First-principles data

optB86b-vdW on r2SCAN geometries predicts that La diffusion by exchange with a vacancy in RhAl (Pm-3m, cubic) (Al sublattice, paired with V_Al, rich limits at the elemental references or the onset of spontaneous vacancy formation, other compounds not considered) (remark: the same calculation in r2SCAN missed its lab check; an upper bound; diffusion in real samples may be far faster) has an Ea for diffusion, equilibrium cv, Rh-rich of 1.52 eV and an Ea for diffusion, equilibrium cv, Al-rich of 3.25 eV.

r2SCAN+rVV10 gives a shorted capacitor of polar (Pca21) Hf0.5Zr0.5O2 (001) on Ti-ended TiN(111) and under Ir(111) (8 cation planes thick, ordered alloy, rock-salt TiN and fcc Ir strained to fit the film, abrupt single-domain model, polarization counted from cubic fluorite, polarized toward the top interface, at the interface that the polarization points away from) (remark: not checked against measurements; the top electrode is strained by up to 6.9%) a N_contacts/A for O(film)–Ti(electrode) of 22.7 per nm², a smallest interatomic separation between film-side O and electrode-side Ti of 2.06 Å, a mean contact distance d(O_film–Ti_electrode) of 2.15 Å, a N_contacts/A for Zr(film)–Ti(electrode) of 12.6 per nm², a smallest interatomic separation between film-side Zr and electrode-side Ti of 2.97 Å and a mean contact distance d(Zr_film–Ti_electrode) of 3.45 Å.

ωB97M-V/SMD//B3LYP-D4 predicts that Si–Si bond rupture in aqueous medium with OH⁻ as the etching species (silicon represented by the cluster Si(OH)3–SiH(SiH3)2) (associative attack at 1 molar etchant, with 3 more water molecules included explicitly) (remark: this method missed its lab check) has an in vacuo electronic energy contribution to the free energy of activation at 25 °C of 46.2 kJ/mol, an implicit solvation contribution to the free energy barrier at 25 °C of 4.7 kJ/mol, a ΔZPE‡ at 25 °C of -2.1 kJ/mol, a thermal enthalpy contribution to the Gibbs free energy of activation at 25 °C of -1.6 kJ/mol and an entropy term (-TΔS) of the free energy barrier at 25 °C of 3.8 kJ/mol.

RPBE predicts that W self-diffusion along the Σ3 (112)[1-10] symmetric tilt grain boundary in bcc W (remark: the same calculation in r2SCAN missed its lab check) has an activation energy for W vacancy migration along [1-10] of 1.53 eV, an activation energy for W vacancy migration along [11-1] of 1.32 eV, a self-interstitial migration barrier along [1-10] (W) of 1.24 eV and a self-interstitial migration barrier along [11-1] (W) of 0.00 eV.

LAK on r2SCAN geometries gives cubic BN (F-43m) with Cd on 3.12% of the B sites (2.7×10²¹ cm⁻³) (periodic array of neutral dopants, at the undoped r2SCAN lattice, no spin-orbit coupling) (remark: not checked against measurements; the valence band edge is ill-defined) a theoretical average majority-spin in-gap impurity band energy relative to the VBM of 0.47 eV, a theoretical lower edge of the spin-up (majority) impurity band in the bandgap relative to EV of 0.37 eV, a theoretical top of the majority-spin in-gap impurity band relative to the VBM of 0.63 eV, an occupancy of the majority-spin in-gap impurity band of 100 %, a Cd-projected weight of the in-gap impurity band (majority spin) of 19 % and a contribution of the atoms neighboring Cd to the majority-spin in-gap impurity band of 41 %.

r2SCAN+rVV10 gives a C atom (bonded to 3 H and N) of intact adsorbed MeNH2 on bare alpha-Al2O3 (0001) (surface concentration Γ = 0.73 nm⁻²) a C-H bond distance of 1.09 Å, a C-N bond distance of 1.49 Å and a vertical position with respect to the top non-H surface atom prior to adsorption of 2.8 Å.

PBEsol + non-self-consistent spin-orbit coupling on rescaled r2SCAN geometries predicts that a free-standing 1.76 nm thick (0001) film of NbSi2 (P6_222, hexagonal) (8-atomic-layer film with current flowing along [11-20] at 300 K) (remark: not checked against measurements) has a width-normalised Sharvin conductance GSh/W of 9.49 G₀/nm, a ballistic Landauer conductance per cross-sectional area G/A of 0.420 ×10¹⁵ S/m², a Sharvin conductance per unit area relative to the bulk value of 1.17 and a conductivity relative to bulk at the same constant relaxation time of 0.820.

r2SCAN molecular dynamics gives the recoil ejection of AlO from the surface of (110) surface of aluminum, initially bare, with 2.2 oxygen atoms added per square nanometer (whole AlO group kicked away from the surface along its normal, ligands shared with neighbours included, 6 Al-Al, 1 Al-O and 2 O-Al surface bonds, Al 1.29 Å below the topmost atom, 0.90 nm² slab cell at 0 K, single trajectory, 8.59 eV recoil) a ΔE_pot(t = 108.7 fs) of 5.78 eV, a ΔE_pot(t = 147.5 fs) of 5.90 eV, a ΔE_pot(t = 150.5 fs) of 5.68 eV, a ΔE_pot(t = 153.5 fs) of 5.49 eV and a ΔE_pot(t = 156.5 fs) of 5.37 eV.

PBEsol ΔSCF on r2SCAN+rVV10 geometries predicts that a W atom (in F4W; bonded to 4 F, and to 2 O of the surface) of the adsorbed product of the step WF5* → WF4* + F* (earlier: WF6 dissociates at its bond to F) on bare (10-10) facet of hexagonal wurtzite ZnO (surface concentration Γ = 0.75 nm⁻²) (remark: not checked against measurements; the product may have lower forms; less sure, as electrons probably drifted into a level that the hole pulls down; less sure for a transition metal in a compound) has a W 4f7/2 chemical shift referenced to the tungsten atom bonded to 6 F in the free WF6 molecule of -4.24 eV.

HSE06//r2SCAN+rVV10 predicts that the reaction S(g) → S(surface) on Si(100)-p(2×2) + 6.8 S/nm², adsorbed on the bare buckled-dimer surface (1.18 nm² surface cell) (remark: r2SCAN+rVV10 missed its lab check on metals; a rebuilt layer, which a real surface needn't reach) has an average reaction energy from zero to this coverage of -4.67 eV.

transition-state theory on r2SCAN+rVV10 predicts that a single Zn adatom at an A step (with a square microfacet) of Re(0001) (remark: this method missed its lab check on barriers; the prefactor is assumed, and may be tenfold off) has a per-path rate constant for interlayer exchange down the step at 25 °C of 0.43 s⁻¹, a per-path rate constant for interlayer exchange down the step at 100 °C of 150 s⁻¹, a per-path rate constant for interlayer exchange down the step at 250 °C of 120000 s⁻¹ and a per-path rate constant for interlayer exchange down the step at 400 °C of 4.9e+06 s⁻¹.

r2SCAN+rVV10//rev-vdW-DF2 gives the reaction 5 Mo(C6H6)2(g) + 3 SiH3CH3(g) → Mo5Si3(s) + 21/2 C6H6(g) + 15/2 H2(g) (remark: this method missed its lab check, putting depositions too far uphill) a reaction energy from total electronic energies of -8.25 eV, a thermodynamic driving force as ΔG of reaction at 200 °C, each gas at 1 bar of -15.02 eV, a thermodynamic driving force as ΔG of reaction at 300 °C, each gas at 1 bar of -16.29 eV and a thermodynamic driving force as ΔG of reaction at 400 °C, each gas at 1 bar of -17.58 eV.

harmonic transition-state theory on r2SCAN+rVV10//rev-vdW-DF2 predicts that *N2H4 → *NH2NH + *H on PF3*-precovered Mo(110), 3.6 PF3* nm⁻² (surface cell area 1.12 nm²) (remark: the same calculation in rev-vdW-DF2 missed its lab check on clean surfaces' barriers; the barrier may be too high, as the path starts above the reactants' lowest state) has a log10(k1/s⁻¹), forward step, T = 200 °C of 4.4, a log10(k1/s⁻¹), forward step, T = 300 °C of 5.9, a log10(k1/s⁻¹), forward step, T = 400 °C of 7.0 and a base-10 logarithm of the per-site reverse rate constant in s⁻¹ at 300 °C and unit coverages of -3.5.

DFT-HSE06 predicts that a pair made of a substitutional Sn impurity at the Si site and a substitutional Ga impurity at the Si site in α-quartz SiO2 (P3_221, trigonal) (charge 0, spin 1/2, about C1 symmetry, nucleus: Si with 4 O at 1.59 to 1.62 Å, 3.34 Å from the atom with the most spin) has an atomic spin population (Voronoi partitioning) of -0.001 electrons.

rev-vdW-DF2//r2SCAN+rVV10 predicts that the reaction ZrI* + F* + HI(g) → ZrI2* + HF(g) at a top Zr atom (originally bonded to 6 F; already out on the surface, 6.4 Å from its lattice site) on fluorinated monoclinic ZrO2(-111), with 18.0 F per nm² (in a rebuilt form of the surface, 1.33 nm² cell) (remark: not checked against measurements; a state may be metastable; the surface has many rebuilt forms, and lower ones may exist; the surface is metastable, as it has a lower form) has a ligand-uptake reaction energy of 0.40 eV.

LC-ωPBE-D3(BJ)/SMD//B3LYP-D4 gives the aqueous cleavage of the Ge-O bond of Ge(OH)3-OGe(OH)3 (a cluster model of GeO2) by acid hydrolysis with H3O⁺ (no further explicit waters, etchant at 1 mol/L, associative path) (remark: this method missed its lab check; with so few waters the barrier may be far off) a ΔG‡ at 25 °C (maximum rise in G from the reactants or any prior minimum) of 65.2 kJ/mol and a log10 of the pseudo-first-order Eyring rate constant per bond in s⁻¹ at 25 °C and 1 mol/L etchant of 1.4.